Compound & Symmetry & System & Theory & Remark & Result \\
\hline
interstitial H in amorphous In-W-Zn oxide (In:W:Zn = 3:1:2) & - & mean over 3 sites with 2 In around the hydroxyl's O & HSE06 & a learned potential made the glass; not checked against measurements & lowest barrier for a single proton hop to another O in the +1 charge state 0.43 eV \\
cubic yttria & No. 206 & (Ca$_{Y}$ + Hf$_{Y}$) complex, charge -1, spin 1/2, on the Y site with 6 O at a mean 2.28 Å and the Y site with 6 O at a mean 2.28 Å, about C1 symmetry, nucleus: Hf with 6 O at 2.06 to 2.20 Å, part of the defect, 3.53 Å from the atom with the most spin & HSE06 & hardly checked against measurements for such a metal; the isotropic part lacks core polarization & ¹⁷⁷Hf principal hyperfine coupling constant (smallest in magnitude) 9.80 MHz; ¹⁷⁷Hf principal hyperfine coupling constant (middle by magnitude) 10.0 MHz; ¹⁷⁷Hf A-tensor eigenvalue of largest magnitude 10.3 MHz \\